Simulation summary

Task: estimate the r²SCAN result for an O atom (bonded to 3 In at 2.06 to 2.12 Å) in amorphous In-Ga oxide (In:Ga = 2:1) (defect-free, quenched sample 7) (remark: such values missed their lab check; a learned potential made the glass).
Answer: quadrupole coupling C_Q of ¹⁷O 5.75 MHz and field-gradient asymmetry η 0.45

Q: What does LAK on r²SCAN geometries give for an O atom (bonded to 2 Ga and 1 Zn; 3.88 Å from the defect) at an O vacancy (charge 0; the missing O was bonded to 3 Ga; nearest metals Ga at 1.2 Å, Ga at 1.7 Å, Ga at 3.0 Å, Zn at 3.1 Å and Ga at 3.5 Å) in amorphous In-Ga-Zn-O (In:Ga:Zn = 1:4:1) (remark: such values missed their lab check; a learned potential made the glass)?
A: The quadrupole coupling C_Q of ¹⁷O is 5.38 MHz.

Task: estimate the HSE06 on r²SCAN geometries result for an O atom (bonded to 2 In and 2 Ga at 1.86 to 2.20 Å) in amorphous In-Ga-Zn-O (In:Ga:Zn = 3:1:1) (defect-free quenched configuration #5) (remark: such values missed their lab check; a learned potential made the glass; the sign means little, as η is near 1).
Answer: quadrupole coupling C_Q of ¹⁷O -1.85 MHz

Q: What does r²SCAN give for an O atom (bonded to 3 Ga; 3.68 Å from the defect) at an O vacancy with one H 3.9 Å away (charge -1; as H on metal; the missing O was bonded to 1 In, 2 Ga and 1 Zn; the metals nearest to the vacant site are Ga at 1.8 Å, In at 2.0 Å, In at 2.2 Å, Zn at 2.5 Å and In at 3.2 Å) in amorphous In-Ga-Zn-O (In:Ga:Zn = 1:2:1) (remark: such values missed their lab check; a learned potential made the glass; the structure isn't a minimum in HSE06; metals trap two of the electrons, and in HSE06 such forms are almost never as stable as charge +1)?
A: The quadrupole coupling C_Q of ¹⁷O is 5.34 MHz and the field-gradient asymmetry η is 0.81.